First-principles data

* CdI2, two-dimensional crystal: SevenNet-l3i5 (machine-learned potential) heat of formation -0.71 eV per atom